a single tungsten adatom on tungsten (110) with nickel on a quarter of the top-layer lattice sites was studied in r2SCAN+rVV10 (remark: the added element's arrangement is assumed), where its nearest-neighbor W distance at the saddle point of the minimum-barrier hop equals 2.34 Å, its Δz from the clean surface's topmost atom, at the saddle point of the hop with the lowest activation energy equals 1.86 Å, its Bader charge at the saddle point of the lowest-barrier hop equals -0.14 e and its magnitude of the adatom's Hirshfeld spin moment at the transition state of the lowest-barrier hop equals 0.00 Bohr magnetons.
Within r2SCAN+rVV10, a single O adatom on monolayer WSe2 (remark: the saddle lies beneath the surface) is found to have a nearest-neighbor W distance at the saddle point of the minimum-barrier hop of 1.94 Å, a Δz from the clean surface's topmost atom, at the saddle point of the hop with the lowest activation energy of -2.49 Å, a Bader charge at the saddle point of the lowest-barrier hop of -1.05 e and a magnitude of the adatom's Hirshfeld spin moment at the transition state of the lowest-barrier hop of 0.00 Bohr magnetons.
Cu/WC(0001) (W-terminated, clean), single adatom was studied in r2SCAN+rVV10, where its nearest-neighbor W distance at the saddle point of the minimum-barrier hop equals 2.48 Å, its Δz from the clean surface's topmost atom, at the saddle point of the hop with the lowest activation energy equals 1.97 Å, its Bader charge at the saddle point of the lowest-barrier hop equals -0.20 e and its magnitude of the adatom's Hirshfeld spin moment at the transition state of the lowest-barrier hop equals 0.00 Bohr magnetons.
Within rev-vdW-DF2, one W atom adsorbed on bare β-Mo2N-type tetragonal W2N(001) (remark: the adatom is metastable, as it's lower once it enters or rearranges the surface; the surface is metastable, as it has a lower form) is found to have a d_min(adatom–W) at the lowest-energy adsorption site of 2.55 Å, a zad − z_top(clean) at the lowest-energy site of 1.36 Å, a Bader charge at the lowest-energy site of -0.12 e and an abs(μ_spin) on the adatom (Hirshfeld, lowest site) of 0.00 Bohr magnetons.